DFT results

Si: silicon with 1 N and 2 O added, and 2 Si removed, in charge state −1, structure d1174a by PBEsol -> E_rel (start = 0) 0.30 eV
HfO2: polar orthorhombic HfO2 with 1 O, 1 Zr and 1 H added, and 1 Hf removed, in charge state −2, structure f237e5 by PBEsol -> E_rel (start = 0) 0.26 eV